{"compound": "substitutional Al on the Hf site in the TiN(001)/m-HfO2(010)/TiN(001) MIM stack, O-rich by 3.7 per nm²", "system": "3.3 Å from the electrode's outer plane at interface 1, in the monoclinic HfO2, at a site bonded to 6 O, 9.4×10¹³ per cm²", "method": "DFT-PBEsol", "remark": "one site in one model; not checked against measurements", "E^f with the electron chemical potential at the electrode Fermi level, referred to elemental fcc Al and hcp Hf [eV]": 1.70}